BH3 + F → BH2 + HF reaction with all species adsorbed on Mo(111) | harmonic transition-state theory on RPBE//rev-vdW-DF2 | log10(kf/s⁻¹) at 200 °C, per site at unit coverages: -1.2 | log10(kf/s⁻¹) at 300 °C, per site at unit coverages: 1.3 | log10(kf/s⁻¹) at 400 °C, per site at unit coverages: 3.1 | log10 of the site-normalized backward rate constant in s⁻¹ at unit coverages, 300 °C: 11.8
conversion of adsorbed Al(C2H5)3Br and adsorbed TiBr3 into adsorbed Al(C2H5)2Br and adsorbed Ti(C2H5)Br3 on Al-terminated Al3Ti(110) | harmonic transition-state theory on rev-vdW-DF2 (remark: this method missed its lab check on barriers; the program warned about an electronic state; the barrier may be too low, as DFT didn't follow the whole path; a reactant or product has no intact minimum) | log10(kf/s⁻¹) at 200 °C, per site at unit coverages: 7.5 | log10(kf/s⁻¹) at 300 °C, per site at unit coverages: 8.2 | log10(kf/s⁻¹) at 400 °C, per site at unit coverages: 8.8
decomposition of adsorbed RhCl(PF3) to adsorbed RhCl and adsorbed PF3 on Rh(111) with 6.0 preadsorbed O atoms per nm², 1.01 nm² surface supercell | harmonic transition-state theory on rev-vdW-DF2 (remark: this method missed its lab check on clean surfaces' barriers; the barrier may be too high, as the path starts above the reactants' lowest state; the layer rearranges into a higher form than its reference, and a lower one may exist; the barrier may be too low, as DFT didn't follow the whole path) | log10 of the forward rate constant in s⁻¹ at 200 °C: 3.3 | log10 of the forward rate constant in s⁻¹ at 300 °C: 4.9 | log10 of the forward rate constant in s⁻¹ at 400 °C: 6.1 | log10 of the site-normalized backward rate constant in s⁻¹ at unit coverages, 300 °C: 0.7
CHCHCHCCHCO + O → CCHCHCCHCO + OH reaction with all species adsorbed on Ir(111) | harmonic transition-state theory on RPBE//rev-vdW-DF2 | log10(kf/s⁻¹) at 200 °C, per site at unit coverages: -1.1 | log10(kf/s⁻¹) at 300 °C, per site at unit coverages: 1.5 | log10(kf/s⁻¹) at 400 °C, per site at unit coverages: 3.4 | log10 of the site-normalized backward rate constant in s⁻¹ at unit coverages, 300 °C: 1.1
HCO(a) → CO(a) + H(a) on the Si-terminated (111) face of TiSi2, Strukturbericht C54 | harmonic transition-state theory on RPBE//rev-vdW-DF2 (remark: no saddle was found on the path) | log10 of the forward rate constant in s⁻¹ at 200 °C: 9.5 | log10 of the forward rate constant in s⁻¹ at 300 °C: 10.4 | log10 of the forward rate constant in s⁻¹ at 400 °C: 11.1 | log10 of the site-normalized backward rate constant in s⁻¹ at unit coverages, 300 °C: 5.4
the reaction CHNH* → HCN* + H* on Ni-terminated δ-Ni2Si(100) (axes b < a < c) | harmonic transition-state theory on optB88-vdW//rev-vdW-DF2 (remark: the same calculation in rev-vdW-DF2 missed its lab check on barriers) | log10 of the forward rate constant in s⁻¹ at 200 °C: -0.4 | log10 of the forward rate constant in s⁻¹ at 300 °C: 2.0 | log10 of the forward rate constant in s⁻¹ at 400 °C: 3.8 | log10 of the site-normalized backward rate constant in s⁻¹ at unit coverages, 300 °C: 4.1
CH3O_ads → HCHO_ads + H_ads on silicon-terminated NbSi2(10-12) | harmonic transition-state theory on optB88-vdW//rev-vdW-DF2 (remark: the same calculation in rev-vdW-DF2 missed its lab check on barriers) | log10 of the forward rate constant in s⁻¹ at 200 °C: -3.5 | log10 of the forward rate constant in s⁻¹ at 300 °C: -0.8 | log10 of the forward rate constant in s⁻¹ at 400 °C: 1.2
Mo(NH3)Cl4* → Mo(NH2)Cl4* + H* on the Mo/N-terminated β-Mo2N(001) surface | harmonic transition-state theory on optB88-vdW//rev-vdW-DF2 (remark: the same calculation in rev-vdW-DF2 missed its lab check on barriers) | log10 of the forward rate constant in s⁻¹ at 200 °C: -0.1 | log10 of the forward rate constant in s⁻¹ at 300 °C: 2.0 | log10 of the forward rate constant in s⁻¹ at 400 °C: 3.5 | log10 of the site-normalized backward rate constant in s⁻¹ at unit coverages, 300 °C: 0.2